According to SevenNet-0 (machine-learned potential), 6H-SiC (P63mc) (+3% biaxial strain in the (11-20) plane, other dimensions held) has a strain energy per atom of 27.67 meV/atom and a mean in-plane stress (negative in compression) of 13.38 GPa.